{"compound": "rhombohedral ordered Mg₀.₈Zn₀.₂Te", "space_group": "R3m, No. 160", "method": "r2SCAN", "hole mass (harmonic mean over directions) [m_e]": 0.423}
{"compound": "monoclinic Mg₂ZrS₂O₂", "space_group": "Cm, No. 8", "method": "optPBE-vdW", "hole mass (harmonic mean over directions) [m_e]": 0.709, "energy of mixing from Mg2ZrO4 and Mg2ZrS4 in the C2/m structure [meV/atom]": 76.86}
{"compound": "rhombohedral LiTaN₂", "space_group": "R3̄m, No. 166", "method": "rSCAN", "hole mass (harmonic mean over directions) [m_e]": 0.793}
{"compound": "tetragonal ordered Mg₀.₂₅Cd₀.₂₅Zn₀.₅Se", "space_group": "I4̄2m, No. 121", "method": "PBEsol", "hole mass (harmonic mean over directions) [m_e]": 0.281, "shear modulus (Hill average) [GPa]": 20.35, "Young's modulus (Hill average) [GPa]": 54.52, "elastic constant C11 [GPa]": 71.29, "elastic constant C12 [GPa]": 47.91, "elastic constant C13 [GPa]": 48.36}
{"compound": "trigonal BaSnV₂O₈", "space_group": "P3̄m1, No. 164", "method": "PBEsol", "remark": "doubtful", "hole mass (harmonic mean over directions) [m_e]": 2.031}
{"compound": "monoclinic K₂LiF₃", "space_group": "C2/c, No. 15", "method": "r2SCAN", "remark": "doubtful", "hole mass (harmonic mean over directions) [m_e]": 2.603}
{"compound": "tetragonal RbMgBi", "space_group": "P4/nmm, No. 129", "method": "BLYP", "remark": "doubtful: the gap is so narrow that the bands may be inverted", "hole mass (harmonic mean over directions) [m_e]": 0.452}
{"compound": "monoclinic RbTaSI₄", "space_group": "C2, No. 5", "method": "r²SCAN+D3(BJ)", "remark": "doubtful", "hole mass (harmonic mean over directions) [m_e]": 1.260}
{"compound": "monoclinic ordered Cs₁.₅Rb₀.₅TlInTe₂", "space_group": "Pm, No. 6", "method": "LDA", "hole mass (harmonic mean over directions) [m_e]": 0.756, "energy of mixing from Cs2TlInTe2 and Rb2TlInTe2 in the Pm structure [meV/atom]": -1.342}
{"compound": "β-SrCN₂", "system": "at 8 gigapascals", "method": "rev-vdW-DF2", "hole mass (harmonic mean over directions) [m_e]": 0.767}
{"compound": "tetragonal Ga₂BP₃", "space_group": "I4̄m2, No. 119", "system": "lattice fixed to that of Al₂BP₃", "method": "AM05", "hole mass (harmonic mean over directions) [m_e]": 0.238}
{"compound": "monoclinic KAsF₄", "space_group": "C2, No. 5", "method": "LDA", "remark": "doubtful", "hole mass (harmonic mean over directions) [m_e]": 6.386}
{"compound": "tetragonal ordered Ge₀.₇₅Si₀.₂₅", "space_group": "P4̄m2, No. 115", "system": "at 8 gigapascals", "method": "LDA", "remark": "doubtful: the gap is so narrow that the bands may be inverted", "hole mass (harmonic mean over directions) [m_e]": 0.122}
{"compound": "hexagonal AuCuGa₂O₄", "space_group": "P6̄m2, No. 187", "method": "r2SCAN", "hole mass (harmonic mean over directions) [m_e]": 0.470}
{"compound": "monoclinic K₂HfF₄Br₂", "space_group": "C2/m, No. 12", "method": "r²SCAN+SOC", "remark": "doubtful", "hole mass (harmonic mean over directions) [m_e]": 9.280}
{"compound": "rhombohedral LiNbS₃", "space_group": "R3c, No. 161", "method": "r2SCAN", "hole mass (harmonic mean over directions) [m_e]": 0.823}
{"compound": "monoclinic SbFeO₃", "space_group": "Pm, No. 6", "method": "HSEsol", "remark": "not the ground state", "hole mass (harmonic mean over directions) [m_e]": 0.696, "largest spin moment on one atom [μB]": 3.951}
{"compound": "trigonal SnSi₅C₆", "space_group": "P31m, No. 157", "method": "r2SCAN", "hole mass (harmonic mean over directions) [m_e]": 0.641}
{"compound": "rhombohedral Sr₂TeI₂", "space_group": "R3̄m, No. 166", "method": "r²SCAN+rVV10", "hole mass (harmonic mean over directions) [m_e]": 0.667}
{"compound": "triclinic Cu₂InBTe₂Se₂", "space_group": "P1, No. 1", "method": "HSEsol", "hole mass (harmonic mean over directions) [m_e]": 0.260, "highest zone-centre vibration of the computed cell [cm⁻¹]": 559.4}
{"compound": "rhombohedral MgPb₂Zn₂S₅", "space_group": "R3m, No. 160", "method": "optB86b-vdW", "hole mass (harmonic mean over directions) [m_e]": 0.366}
{"compound": "SrNiSO6", "space_group": "P312", "method": "HISS+SOC", "remark": "doubtful", "hole mass (harmonic mean over directions) [m_e]": 2.919}
{"compound": "monoclinic ordered Cd₀.₂₅Zn₀.₂₅Hg₀.₅Se₀.₂₅Te₀.₇₅", "space_group": "Cm, No. 8", "method": "HISS", "hole mass (harmonic mean over directions) [m_e]": 0.195, "energy of mixing from CdHg3SeTe3 and CdZn3SeTe3 in the R3m structure [meV/atom]": 2.245}
{"compound": "tetragonal ordered Mg₀.₂₅Cd₀.₂₅Hg₀.₅Te", "space_group": "P4̄2m, No. 111", "method": "PBEsol", "remark": "doubtful: the gap is so narrow that the bands may be inverted", "hole mass (harmonic mean over directions) [m_e]": 0.082}